Computed values

PET-OMat-S (machine-learned potential) predicts that Hg4Mg2S5Se (space group P3m1) (remark: without LO-TO splitting) has a maximum zone-center phonon frequency (no LO-TO splitting) of 348 cm⁻¹.